[PBEsol] O₈SiSnZn₄ (I4̄), in the Zn₄GeSiO₈ lattice: stiffness matrix element C11 = 98.54 GPa, stiffness matrix element C12 = 95.74 GPa, stiffness matrix element C13 = 85.12 GPa, stiffness matrix element C33 = 122.2 GPa, stiffness matrix element C44 = 34.51 GPa
[PET-OMat-S (machine-learned potential)] AlCuPt (F4̄3m): stiffness matrix element C11 = 127.9 GPa, stiffness matrix element C12 = 138.0 GPa, stiffness matrix element C44 = -17.19 GPa
[PET-MAD-S 1.6 (machine-learned potential)] lanthanum metal (Im3̄m) (remark: doubtful: the cell is unstable against strain in DFT): stiffness matrix element C11 = -12.75 GPa, stiffness matrix element C12 = 35.54 GPa, stiffness matrix element C44 = -2.09 GPa [measured: C44 10 GPa (bcc, bcc phase, stabilised by temperature)]
[MACE-MPA-0 (machine-learned potential)] ScNiZn2 (Fm-3m): stiffness matrix element C11 = 83.26 GPa, stiffness matrix element C12 = 92.04 GPa, stiffness matrix element C44 = 54.91 GPa
[MACE-MPA-0 (machine-learned potential)] AsKPb (P6₃/mmc): stiffness matrix element C11 = 36.14 GPa, stiffness matrix element C12 = 44.76 GPa, stiffness matrix element C13 = 8.13 GPa, stiffness matrix element C33 = 26.03 GPa, stiffness matrix element C44 = 6.65 GPa
[MACE-MPA-0 (machine-learned potential)] rhombohedral sodium hexafluoroarsenate(V) (R3̄) (remark: doubtful: the cell is unstable against strain in DFT): stiffness matrix element C11 = -11.26 GPa, stiffness matrix element C12 = 34.41 GPa, stiffness matrix element C13 = 10.84 GPa, stiffness matrix element C33 = 29.98 GPa, stiffness matrix element C44 = 8.13 GPa
[PET-OMat-S (machine-learned potential)] Ba2CuTeSe6 (I4/m): stiffness matrix element C11 = 75.66 GPa, stiffness matrix element C12 = 69.07 GPa, stiffness matrix element C13 = 11.38 GPa, stiffness matrix element C33 = 54.23 GPa, stiffness matrix element C44 = 7.09 GPa
[EAM (force field)] Al₆AuCo (P6̄m2): stiffness matrix element C11 = -114.3 GPa, stiffness matrix element C12 = 263.7 GPa, stiffness matrix element C13 = 55.74 GPa, stiffness matrix element C33 = 151.6 GPa, stiffness matrix element C44 = 1.41 GPa
[PBEsol] C₅HfSi₄ (I4̄m2) (remark: doubtful: the cell is unstable against strain in DFT): stiffness matrix element C11 = 429.8 GPa, stiffness matrix element C12 = 36.82 GPa, stiffness matrix element C13 = 133.9 GPa, stiffness matrix element C33 = 346.9 GPa, stiffness matrix element C44 = -51.23 GPa
[PET-MAD-S 1.6 (machine-learned potential)] Ag₂AuSc (Fm3̄m): stiffness matrix element C11 = 83.55 GPa, stiffness matrix element C12 = 104.4 GPa, stiffness matrix element C44 = 65.83 GPa
[PET-MAD-S 1.6+D3(BJ) (machine-learned potential)] AgFLuN (R3m): stiffness matrix element C11 = 194.4 GPa, stiffness matrix element C12 = 68.03 GPa, stiffness matrix element C13 = 45.37 GPa, stiffness matrix element C33 = 74.44 GPa, stiffness matrix element C44 = -3.62 GPa
[LDA] sodium monoxide (Pn3̄m), in the Ag₂O lattice: stiffness matrix element C11 = 53.23 GPa, stiffness matrix element C12 = 76.52 GPa, stiffness matrix element C44 = 6.12 GPa